r²SCAN+U gives Fe2MoO6 (R3m) a crystal density of 4.08 g/cm3 and an energy above the lowest-energy combination of other phases of 112 meV per atom.
r²SCAN predicts that OsSb2O6 (P-1) has a bulk elastic modulus of 98 GPa.
r²SCAN+rVV10 gives GeS4 (I41/amd) a crystal density of 2.50 g/cm3, an energy above the lowest-energy combination of other phases of 177 meV per atom and a cohesive energy Ec of 3.34 eV per atom.
r²SCAN gives RbInGeCl6 (P-1) a volume per atom of 31 Å³/atom.